BaAu2GeS4 (I222); r²SCAN+rVV10 (remark: without LO-TO splitting); highest zone-center phonon 375 cm-1
Sc16O21 (P-1, #2); DFT (r2SCAN) (remark: without LO-TO splitting); highest zone-center phonon 664 cm-1
NaSnCl3 (Pna21, #33); r²SCAN+rVV10 (remark: without LO-TO splitting); highest zone-center phonon 254 cm-1
Li6Zr4S11 (C2/m, #12); DFT (r2SCAN) (remark: without LO-TO splitting); highest zone-center phonon 381 cm-1